According to ωB97M-V//ωB97X-D3(BJ), the gas-phase reaction NH3 + cyclo[OSiH2OSiH2OSiH2] → NH2SiH2OSiH2OSiH2OH (second reactant: a molecular model of a siloxane ring of three Si; surface modeled: silica) (remark: not checked against measurements) has an activation enthalpy at 298 K relative to the separated reactants on the singlet surface of 112.0 kJ mol⁻¹.
At the r2SCAN-D4//ωB97X-D3(BJ) level, the polar dissociation of an isolated MnH(CO) molecule to Mn(CO)⁺ and H⁻ by electron impact (remark: not checked against measurements) shows a thermodynamic threshold (T = 0 K) of 8.88 eV.
According to r2SCAN+rVV10, the etch step (*Si)2(*SiCl)SnCl + Cl2(g) → (*Si)(*SiCl)SnCl2 + *SiCl (Cl2 breaking the Sn-Si back bond; Sn in place of the reacting Si atom) on Cl-terminated Si(100)-(2×1) (one Cl per dimer atom) (1.18 nm² surface cell) (remark: its k-points omit Γ, so the gap may be too wide) has a highest occupied level of the slab relative to the vacuum level before reaction of -6.24 eV and a vacuum-referenced lowest unoccupied eigenvalue of the slab prior to the step of -4.77 eV.
According to PBEsol on HSE06 geometries, an O vacancy with added 2 H (charge +2; 0.1 Å into the amorphous InGaZn4O7 from the interface; nearest its centre are H at 0.8 Å, H at 1.4 Å and O at 2.0 Å) in a stack of a-HfO2/a-InGaZn4O7 stack (remark: atoms' shifts narrowly missed their lab check; one small model of the interface; includes a wider rearrangement of the stack) has a defect-induced O 1s BE shift in the initial-state approximation (one atom, 3.5 Å from the defect center) of 0.19 eV, a defect-induced O 1s BE shift in the initial-state approximation (one atom, 3.6 Å from the defect center) of 0.14 eV, a defect-induced Hf 4f BE shift in the initial-state approximation (one atom, 3.6 Å from the defect center) of 0.35 eV, a defect-induced Zn 2p BE shift in the initial-state approximation (one atom, 3.6 Å from the defect center) of -0.09 eV, a defect-induced O 1s BE shift in the initial-state approximation (one atom, 4.1 Å from the defect center) of 0.22 eV and a defect-induced Hf 4f BE shift in the initial-state approximation (one atom, 4.5 Å from the defect center) of 0.09 eV.
According to r2SCAN + Landauer transport, the Σ31 (651)[-111] symmetric tilt grain boundary in bcc W (remark: this method missed its lab check; may not be converged) has an ASR (area-specific resistance) of 1.11 fΩ m², an average electron reflection coefficient of 47.4 % and a Landauer conductance per unit cross-sectional area of 0.4282 ×10¹⁵ S/m².
According to r2SCAN+rVV10//rev-vdW-DF2, CH2OH* → CH2* + OH* on Cu(111) (remark: the same calculation in rev-vdW-DF2 missed its lab check) has an activation energy from the adsorbed reactant of 0.95 eV.
At the PBEsol on rescaled r2SCAN geometries level, a freestanding 0.99-nm-thick (110)-oriented thin film of tetragonal Al2Cu (I4/mcm) (9-atomic-layer slab with two Al-terminated surfaces, each cleaved 1.35 Å above the underlying Al layer, top side carrying an ordered N adlayer of 4.9 × 10¹⁴ atoms/cm²) shows a DOS(E_F) normalised by the number of atoms in the conductor of 0.366 states/(eV atom).
According to LDA, oxygen-deficient Al-doped rutile TiO2 (2 Ti-site Al and 1 O vacancy in 16 f.u.) (lowest arrangement found, (101) film clamped to the lattice of IrO2, space group Cm, the ideal rutile cell's axes, single domain at 0 K and fixed strain) (remark: the same calculation in r2SCAN+rVV10 missed its lab check; the rutile cell can't hold a distortion that may lower it; functionals give different space groups; for one orientation of the dopants; the cell is polar, so this may be a frozen ferroelectric's response; undoped rutile TiO2 comes out much too soft) has a lowest principal value of the static dielectric constant κ of 57.7, an intermediate principal component of the diagonalized static dielectric tensor of 90.3 and a highest principal value of the static permittivity tensor of 348.
At the vdW-DF2 level, adsorption structure of MoCl5 on unterminated cubic TaN(100), distorted (not dissociated, surface concentration 0.65E14 cm-2) (remark: the thin slab distorts; the surface is metastable, as it has a lower form) shows a closest bonding distance of adsorbate Mo to surface Ta of 2.77 Å.
According to RPBE//rev-vdW-DF2, the elementary step C2H2* → CHC* + H* at the Al/Co-terminated (110) surface of CoAl has an activation energy from the adsorbed reactant of 1.18 eV and an E_TS − E(gas-phase reactant) of -1.14 eV.
According to rev-vdW-DF2, the reaction 103/5 Mo(s) + Mo(PF3)6(g) → 6 Mo3P(s) + 18/5 MoF5(s) (remark: this method missed its lab check, putting depositions too far uphill) has a ZPE-uncorrected reaction energy (electronic energies only) of -4.16 eV, a reaction free energy at 200 °C with each gas at 1 bar of -3.48 eV, a reaction free energy at 300 °C with each gas at 1 bar of -3.32 eV and a reaction free energy at 400 °C with each gas at 1 bar of -3.17 eV.
According to PBEsol (partly with r2SCAN force constants) + T-matrix and Boltzmann transport, S on O's site in monoclinic HfO2 (P21/c) (threefold O site, neutral, S relaxed off the site, 1e20 defects/cm³, axes a < b < c) (remark: the same calculation in r2SCAN missed its lab check; the host's anharmonic force constants fit less well than usual) has a lattice thermal conductivity along the a axis at room temperature of 11.2 W m⁻¹ K⁻¹, a b-axis lattice thermal conductivity κ_lat at room temperature of 12.8 W m⁻¹ K⁻¹ and a lattice contribution to the thermal conductivity normal to both the a and b axes at room temperature of 9.68 W m⁻¹ K⁻¹.
At the r2SCAN + spin-orbit coupling level, orthorhombic Al3Ni2La5 (Cmcm) (structure optimized with r2SCAN, axes chosen so that a > c > b) shows a v_F (Fermi-surface average) of 2.13 ×10⁵ m/s.
At the r²SCAN level, a pair made of a C substitutional on S and an interstitial H atom in 2H-WS2 (2H polytype, at the measured lattice, charge -1, C3v symmetry, atom: the defect's H, with 1 C as neighbours) shows a highest single-atom vibrational wavenumber with all other atoms frozen of 2982 cm⁻¹, an Einstein wavenumber along the intermediate principal axis (all other atoms fixed) of 848 cm⁻¹ and a lowest principal Einstein frequency of the atom with the rest of the lattice held fixed of 842 cm⁻¹.
At the r2SCAN+rVV10 level, single Al atom on unsupported graphene with one V_C point defect (at its adsorption site) (remark: this method missed its lab check) shows a normal distance to the central plane of the 2D layer of 1.12 Å.
According to r2SCAN+rVV10, a shorted capacitor of polar (Pca21) ZrO2 (001) between CoAl(110) electrodes (8 cation planes thick, CsCl-type CoAl strained to fit the film, abrupt single-domain model, polarization counted from cubic fluorite) (remark: not checked against measurements) has a mean out-of-plane polar cation–anion off-centring in the bulk material of 0.29 Å.